| crystal | symmetry | case | functional | remark | work function [eV] | experiment |
|---|---|---|---|---|---|---|
| theta-TaN | P-6m2 | (11-20) surface, 5.9 Å film | PBEsol | - | 4.44 | TaN (phase not stated): work function = 4.3 eV (film, approximate, gate metal) |
| Nb2GeS(010) surface | Imm2 | 6.9 Å film | PBE | - | 4.51 | - |
| HfSnS2Se2 | Pm | two-dimensional crystal, 2 layers | PBE+D3(BJ) | doubtful | 5.93 | - |
| W2Ag | Fmmm | (001) surface, 20.8 Å film | r2SCAN+rVV10 | - | 5.92 | - |